Q: What does DFT-HSE06 give for copper selenate (CuSeO4) in Pnma?
A: The average altermagnetic splitting ⟨ΔE⟩ from HSE06 is 0.020 eV.

Task: estimate the DFT-r2SCAN result for ScSiO3 in Fd-3m.
Answer: net spin moment 0.0 μB/atom

Task: estimate the DFT-PBEsol result for Nb2Mn2Al in C2/m.
Answer: incompressibility 202 GPa

Task: estimate the DFT-r2SCAN result for the (111) face of iron mononitride (FeN) in F-43m (remark: may be polar).
Answer: E_surf 1.7 J m-2

Q: What does r2SCAN+rVV10 give for Mn2GeSe5 in Pm?
A: The cell volume per atom is 22 Å³ per atom.

Task: estimate the r2SCAN+U+rVV10 result for CrVF7 in Imma.
Answer: cell volume per atom 13 Å³ per atom

Task: estimate the DFT-r2SCAN result for Y2TiAl in P21/m.
Answer: density 4.23 g/cm³, energy relative to competing phases 60 meV per atom, crystal binding energy relative to isolated atoms 4.34 eV per atom and electronic density of states at the Fermi level N(EF) 0.62 per eV per atom

Task: estimate the DFT-r2SCAN result for Na4SrLa3Ta2V6O24 in P1.
Answer: largest site-resolved magnetic moment 0.97 Bohr magnetons, saturation magnetisation μ_0M_s 0.18 T, magnitude of the spin polarization at the Fermi level 100 % and FM stabilisation energy against the most favourable competing order 5 meV per magnetic atom